DFT results

Q: What does DFT-HSE06 give for Hf2Fe3Sn (space group P63/mmc)?
A: The magnetic moment per atom is 0.94 μB/atom.

Q: What does DFT-HSE06 give for the (100) surface plane of EuZn₂Sn₂ intermetallic (space group P4/nmm) (4.5 Å thick)?
A: The magnetic moment per atom is 1.43 μB/atom.

Q: What does PBEsol+SOC give for NaCl-type NpN?
A: The magnetic moment per atom is 1.11 μB/atom.
As measured, it has a saturation moment per atom of 0.7 μB (NaCl type, extrapolated to 0 K).

Task: estimate the r2SCAN+rVV10 result for a sheet of Sn2NiF6 (space group P-3) (2 layers).
Answer: magnetic moment per atom 0.22 μB/atom

Task: estimate the DFT-HSE06 result for the (0001) surface plane of FeCo₄ intermetallic (space group P-3m1) (20.2 Å thick).
Answer: magnetic moment per atom 2.10 μB/atom

Task: estimate the BEEF-vdW result for rhodium manganese selenide (RhMnSe₄) (space group P-1).
Answer: magnetic moment per atom 0.45 μB/atom

Q: What does AM05 give for SrCaMnBiO₆ (space group Cm)?
A: The magnetic moment per atom is 0.30 μB/atom.

Q: What does MVS give for RhNi₄ intermetallic (space group I4/m)?
A: The magnetic moment per atom is 0.82 μB/atom.